Computed values

HSE06 predicts that PdBaGe2 (10-10) (R-3m) (12.4 Å thick) (remark: doubtful: it includes the strain energy of another functional's geometry) has an E_surf of 0.81 J/m^2. AM05 gives substitutional hafnium on the calcium site in AlPtCa (P4/nmm) (1 in every 8 substituted) a density of electronic states g(E) within roughly 0.4 eV on either side of the Fermi level of 0.560 states/eV per atom. PBEsol gives In2GeS (110) (I-42d) (8.5 Å thick) an IP of 4.81 eV. PBEsol gives substitutional zirconium on the scandium site (site 2 of 2) in Sc6YLa (P-6m2) (x_Zr = 16.7%) a density of electronic states g(E) within roughly 0.4 eV on either side of the Fermi level of 1.569 states/eV per atom. AM05 gives Ga6CaBaSiGe (Amm2) a density of electronic states g(E) within roughly 0.4 eV on either side of the Fermi level of 0.276 states/eV per atom. PBEsol predicts that Zn4MgSe4Te (010) (Imm2) (6.1 Å thick) has an IP of 5.25 eV. PBEsol predicts that Zr2MoWSi2 (C2/m) has a volume of 16.8 A^3/atom. LDA predicts that a neutral Cd vacancy (site 3 of 3) in Cd3Zn4S4Se3 (R3m) (42-atom cell) (remark: doubtful: the moment doesn't fit the electron count, so bands are partly filled on this k-mesh) has a net magnetic moment of the simulation cell (spin only) of 0.749 μ_B and a maximum site-projected spin moment of 0.140 μ_B. WC predicts that PdRhLa4 (101) (P4/mcc) (7.1 Å thick) has a calculated VBM–CBM gap of 0.00 eV. RPA@r2SCAN gives Ca2SiGeO6 (Fm-3m) (remark: doubtful: the cell and its end members may not have kept one structure) a mixing energy relative to CaSiO3 and CaGeO3 in the Pm-3m structure of -2.651 meV atom⁻¹. HSE06 predicts that the (11-20) surface of Mg2PbF6 (P-31m) (10.6 Å film) has a conduction band minimum below the vacuum level of 1.98 eV. HSE06 gives Al4CuNi2 (Cm) a volume of 13.2 A^3/atom. HSE06 gives the (100) surface of MnFe3PtNi3 (Imm2) (8.9 Å film) a work function φ of 4.26 eV. r2SCAN+SOC gives SnZnCs2Te4 (100) (I-42m) (4.5 Å thick) a conduction band minimum below the vacuum level of 3.41 eV. r2SCAN predicts that substitutional arsenic on the phosphorus site (site 5 of 5) in Ga2InB2P5 (R3m) (1 in every 15 substituted) has a substitution energy E_sub of 0.60 eV. r2SCAN+rVV10 gives a neutral O interstitial in Ti7Co6 (R-3m) (52-atom cell) a density of electronic states g(E) within roughly 0.4 eV on either side of the Fermi level of 1.000 states/eV per atom. OFR2 gives BiCu6SbSe8 (Amm2) a density of electronic states g(E) within roughly 0.4 eV on either side of the Fermi level of 0.577 states/eV per atom. r2SCAN+SOC predicts that the (010) surface of Ta3W2Mo3 (Immm) (9.0 Å film) has a work function φ of 4.70 eV. PBEsol gives a (100) film of SrMnSi (about 10 Å thick (on the ordered crystal's own axes), with La for the outermost Sr) (remark: doubtful) a density of electronic states g(E) within roughly 0.2 eV on either side of the Fermi level of 0.784 states/eV per atom, a spin polarization near the Fermi level of -14.03 % and a maximum site-projected spin moment of 1.960 μ_B. HSE06 predicts that Ga4Cd3PtSr2 (P-4m2) has a volume of 23.2 A^3/atom. SG4 predicts that Sn2CuLi2 (001) (I41/amd) (9.6 Å thick) has a work function φ of 3.71 eV. optPBE-vdW gives a 2D form of TiHfSSe3 a conduction band minimum below the vacuum level of 5.55 eV. HSE06+D3 predicts that a sheet of Te2As2S (R-3m) (2 layers) has a calculated VBM–CBM gap of 1.22 eV. optB88-vdW predicts that Sn2TlAl3La3 (Cm) (remark: doubtful: it includes the strain energy of another functional's geometry) has an E_f of -0.52 eV/atom.